First-principles data

MACE-MPA-0 (machine-learned potential) predicts that TiBiAl2O6 (R3, no. 146) has a B0 of 148 GPa.

PBE+D3(BJ) gives a freestanding sheet of ordered HfSe0.75S1.25 (Cm, no. 8) (2-layer slab) an energy of cleavage of 0.4 J m-2.

rSCAN gives ordered Na0.5Li0.5Ta0.5Nb0.5O3 (R3, no. 146) (remark: doubtful: it includes the strain energy of another functional's geometry) a mixing enthalpy with respect to R3 NaLiTa2O6 and R3 NaLiNb2O6 of 1.861 meV/atom.

DFT (PBE) predicts that the (311) face of germanium-I (slab thickness 7.0 Å, H-passivated) has a distance between the slab's top and bottom atomic planes, not counting H of 5.545 Å and a closest contact distance among atoms other than hydrogen of 2.464 Å.

DFT (PBEsol) gives ordered Hf0.25Zr0.25Ti0.5O2 (I-4, no. 82) a hole conductivity effective mass (directional harmonic mean) of 1.651 m₀.

r2SCAN meta-GGA gives silicon-site antimony (Sb_Si) in ordered Si0.75Ge0.25O2 (R-3, no. 148) (1 in every 6 substituted) a net spin magnetization integrated over the cell of 0.969 Bohr magnetons and a highest spin moment of any atom of 0.329 Bohr magnetons.

r2SCAN meta-GGA gives InAlGaSbAs2 (C2, no. 5) a mean atomic volume of 27 A^3/atom.

DFT (PBE) predicts that Sr2TiTaO6 (P4/mmm, no. 123) has an electronic density of states near the Fermi level (within about 0.4 eV) of 0.205 states/eV per atom.

MS2 predicts that the (10-10) face of MgSiN2 (magnesium silicon nitride) (R-3m, no. 166) (slab thickness = 6.5 Å) (remark: doubtful: it includes the strain energy of another functional's geometry) has a γ_surf of 3.5 J m-2.

DFT (PBEsol) predicts that a neutral silicon-site vacancy (V_Si) (site 1 of 2) in ordered Sn0.25Ge0.25Si0.5O2 (Imm2, no. 44) (36-atom cell, μi = μi(pure element)) has an energy of formation of 14.0 eV.

DFT (PBEsol) predicts that MnAu2 (I4/mmm, no. 139) has a mean atomic volume of 16 A^3/atom.

DFT (PBEsol) predicts that selenium-site arsenic (As_Se) in ordered Mg0.5Zn0.5S0.75Se0.25 (P3m1, no. 156) (1 in every 4 substituted) has a unit-cell edge length a of 3.924 Å, a lattice constant c of 12.98 Å, a ⟨dNN⟩ (dopant site, 4-fold coordination) of 2.407 Å and a lattice volume change on a per-atom basis of -0.116 %.

DFT (PBEsol) predicts that the (11-20) face of ScZnInO4 (R3m, no. 160) (slab thickness = 6.8 Å) has an average nearest-neighbor distance ⟨dNN⟩ of 1.976 Å, a slab thickness between the outermost nuclei of 5.276 Å and a closest atom–atom distance of 1.886 Å.

DFT (PBEsol) predicts that Al2B3N5 (Imm2, no. 44) has a unit-cell edge length a of 2.752 Å, a b lattice parameter of 13.71 Å, a lattice constant c of 4.009 Å, a crystal density of 3.436 g/cm³, an average nearest-neighbor distance ⟨dNN⟩ of 1.637 Å and an average distance d_avg from Al to the 4 nearest atoms of 1.845 Å.

DFT (PBEsol) predicts that Li3AgMg2C4O12 (P1, no. 1) has a crystal density of 3.198 g/cm³, an average nearest-neighbor distance ⟨dNN⟩ of 1.498 Å, a unit-cell edge length a of 4.803 Å, a b lattice parameter of 6.081 Å, a lattice constant c of 7.765 Å and an average distance d_avg from Ag to the 3 nearest atoms of 2.284 Å.

DFT (PBEsol) predicts that a neutral germanium self-interstitial (Ge_i) in ordered Ge0.25Si0.75 (R3, no. 146) (Si-rich environment, 24 atoms per supercell) has an energy of formation of 2.6 eV.

r2SCAN meta-GGA gives silicon-site gallium (Ga_Si) (next to 2 Ge and 2 Si) in Ge7Si5 (C2, no. 5) (10% Ga doping) a unit-cell edge length a of 12.47 Å, a b lattice parameter of 5.575 Å, a lattice constant c of 7.897 Å, a ⟨dNN⟩ (dopant site, 4-fold coordination) of 2.413 Å and a lattice volume change on a per-atom basis of 0.642 %.

DFT (PBE) predicts that Al2In4As5P (P1, no. 1) has an enthalpy of formation of -0.3 eV atom⁻¹.

optB86b-vdW gives a neutral palladium antisite on the sodium site (Pd_Na) in Na2PdC2 (P-3m1, no. 164) (biaxial ε∥ = -2%, (0001) plane in the ordered lattice's basis, cell size 30 atoms) a highest spin moment of any atom of 0.307 Bohr magnetons.

mBJ predicts that magnesium-site gold (Au_Mg) in ordered Hg0.5Mg0.5Se (P3m1, no. 156) (1 in every 9 substituted) (remark: doubtful) has a net spin magnetization integrated over the cell of 0.992 Bohr magnetons.

MACE-MPA-0 (machine-learned potential) predicts that ordered MgSn0.25Ge0.25Si0.5N2 (P1, no. 1) has a Hill-averaged shear modulus GH of 80.97 GPa, an isotropic Young's modulus in the Voigt–Reuss–Hill (VRH) scheme of 205.1 GPa, a largest normal-mode wavenumber at the simulation cell's Brillouin-zone center of 776.2 cm⁻¹ and a mixing enthalpy with respect to Pc Mg2GeSiN4 and Pc Mg2SnSiN4 of 8.668 meV/atom.

DFT (PBE) gives the (11-20) face of ordered In0.5Ga0.5As0.5Sb0.5 (P3m1, no. 156) (slab thickness = 6.6 Å) an E_vac − E_VBM of 4.9 eV.

WC predicts that C49 hafnium disilicide (Cmcm, no. 63) has an electronic density of states near the Fermi level (within about 0.2 eV) of 0.224 states/eV per atom.

RPBE predicts that HfZrTiSe6 (R3, no. 146) (remark: doubtful: it includes the strain energy of another functional's geometry) has an enthalpy of formation of -1.2 eV atom⁻¹.

In the lab, bulk LaPd2Sb2 (CaBe2Ge2 type, P4/nmm) shows a band gap of 0 eV (a metal, no gap). r2SCAN meta-GGA predicts that the (100) face of LaPd2Sb2 (P4/nmm, no. 129) (slab thickness = 9.2 Å) has a calculated band gap Eg of 0.0 eV.

DFT (PBEsol) predicts that the (100) face of B3NP2 (Imm2, no. 44) (slab thickness = 7.5 Å) has a γ_surf of 1.3 J m-2.

PET-MAD-S 1.6+D3(BJ) (machine-learned potential) gives Al4As3P (P-43m) a mean atomic volume of 22 A^3/atom.

PET-OMat-S (machine-learned potential) gives the (110) face of Ti2CN (P4/mmm, no. 123) (slab thickness = 8.5 Å) a γ_surf of 1.3 J m-2.

DFT-LDA predicts that the (001) surface of CuS2 (Pa-3) (11.4 Å film) has a γ_surf of 0.4 J m-2.

DFT (PBEsol) gives the (11-20) face of delta1-molybdenum mononitride (slab thickness = 5.7 Å) (remark: doubtful: it includes the strain energy of another functional's geometry) a γ_surf of 2.3 J m-2.

DFT-LDA predicts that the (100) face of Ta2NbAl9 (C2/m, no. 12) (slab thickness = 12.7 Å) has a γ_surf of 2.5 J m-2.

DFT (PBE) predicts that Ni8GeSi3 (Pm) has a mean atomic volume of 11 A^3/atom.